DFT results

low-density a-InGaZnO4 (ρ = 4.75 g/cm³), In atom (bonded to 5 O at 2.08 to 2.13 Å), pristine, quenched model 7 | r²SCAN (remark: such values missed their lab check, which had only other elements; a learned potential made the glass) | C_Q (e²qQ/h) of ¹¹⁵In: 134 MHz | asymmetry η_Q of the quadrupole coupling tensor: 0.78